DFT results

hydroxylated α-cristobalite SiO2(101) (single silanols, 4.9 OH/nm²), band of the bend of OH bonded to Hf and Si (one mode per cell) at the reacting site before the step O-HfI3* + H2O → O-HfI2(OH)* + HI (earlier: HfI4 binds at O-H and loses I as HI), in-plane cell area of 1.6 nm² by r2SCAN+rVV10 (remark: such values missed their lab check in r2SCAN+rVV10) → harmonic vibrational wavenumber ν̃ 1153 1/cm, harmonic band position after H → D exchange 873 1/cm
amorphous HfO2 slab bearing 6.7 OH per square nanometer of surface, loss peak (mostly the O-H stretch of weakly hydrogen-bonded OH bonded to two Hf; the higher in wavenumber of 2 such) in the infrared difference spectrum (after less before, reacting groups only, field normal to the surface, 20 cm-1 line width) of the step O-HfCl3* + H2O → O-HfCl2(OH)* + HCl (earlier: HfCl4 binds at O-H and loses Cl as HCl), in-plane cell area of 1.2 nm² by r2SCAN+rVV10 (remark: such values missed their lab check in r2SCAN+rVV10; one small patch, and a learned potential made the glass; the product may have lower forms) → harmonic vibrational wavenumber ν̃ 3735 1/cm
Si(111), with one OH on each top Si atom, band of the antisymmetric Mo-O stretch of O bonded to Mo (mixed with the bend of OH bonded to Si; one mode per cell) at the reacting site after the step O-H* + MoO2Cl2 → O-MoO2Cl* + HCl, 1.2 nm² cell by r2SCAN+rVV10 (remark: an idealized termination; the product may have lower forms) → harmonic vibrational wavenumber ν̃ 951 1/cm
C (space group Fd-3m), Ge on C's site next to interstitial H, charge +1, C1 symmetry, local vibrational mode: the 2nd highest of 2 by r2SCAN → ω_harm 1640 1/cm, harmonic frequency calculated in the 96-atom host supercell with one k-point 1717 1/cm, harmonic frequency with the defect's H replaced by D 1410 1/cm
β-Si3N4(0001) with 6.0 NH2 and 6.0 NH per nm², band of the rock of NH2 bonded to Hf and N (mixed with the twist of NH2 bonded to Hf and N; one mode per cell) at the reacting site after the step N-HfCl3* + N2H4 → N-HfCl2(NHNH2)* + HCl (earlier: HfCl4 binds at N-H and loses Cl as HCl), 1.5 nm² cell by r2SCAN+rVV10 (remark: such values missed their lab check in r2SCAN+rVV10; the product may have lower forms; less sure, as it couples to atoms that were held) → harmonic vibrational wavenumber ν̃ 571 1/cm, harmonic band position after H → D exchange 424 1/cm
clean Ru(0001) surface, band of the bend of CH bonded to two C and two Ru (mixed with the skeletal bend at CH bonded to two C and two Ru; bend of CH bonded to two C and Ru; the lower in wavenumber of 2 such; one mode per cell) at the reacting site after the step RuCp2 → Ru(C5H5)* + C5H5*, in-plane cell area of 1.0 nm² by PBEsol (remark: such values missed their lab check in r2SCAN+rVV10; the product may have lower forms) → harmonic vibrational wavenumber ν̃ 750 1/cm